First-principles data

At the DD-RSH-CAM level, Ir incorporated on the Mo sublattice (IrMo) in 2H-MoTe2 shows a PL FWHM (300 K, hole capture, initial charge -1) of 0.18 eV.
According to DD-RSH-CAM, B incorporated on the P sublattice (BP) in ordered Ga0.75Al0.25P (No. 215) (alloy with ordered site occupancies) has a PL band width W(300 K) for electron capture by the -1 state of 0.31 eV.
According to DFT-HSE06, Ta in an interstitial position (Ta(i)) in rhombohedral perovskite AlLaO3 (remark: a lower state may be missing; the guest may have taken a host atom's site; an unsure finite-size correction; this method missed its lab check on levels) has a PL FWHM (300 K, hole capture, initial charge +4) of 0.60 eV.
According to DFT-HSE06, Be incorporated on the Al sublattice (BeAl) in yttrium aluminum nitride YAl3N4 (No. 8) (ordered alloy, Wyckoff position 2a, coordinated by 4 N at an average distance of 1.92 Å) (remark: not checked against measurements) has a PL band width W(300 K) for electron capture by the 0 state of 0.58 eV.
According to DD-RSH-CAM, Mo on Al's site in Al2SbAs (P-4m2) (an ordered alloy) has a PL band width W(300 K) for electron capture by the +1 state of 0.28 eV.
According to DFT-HSE06, Ti on Zn's site in Zn2SnO4 (P4122) (on the 4a site with 6 O neighbours at a mean 2.13 Å) (remark: this method missed its lab check on levels) has a PL FWHM (300 K, hole capture, initial charge +1) of 0.70 eV.
According to DFT-HSE06, interstitial Ru in luzonite Ga3AlAs4 (P-43m) (an ordered alloy) (remark: a lower state may be missing; this method missed its lab check on levels) has a PL band width W(300 K) for electron capture by the +1 state of 0.24 eV.
At the DD-RSH-CAM level, Cu incorporated on the Al sublattice (CuAl) in ordered In0.25Al0.75P (No. 215) (alloy with ordered site occupancies) (remark: this method missed its lab check on levels) shows a PL band width W(300 K) for electron capture by the -1 state of 0.22 eV.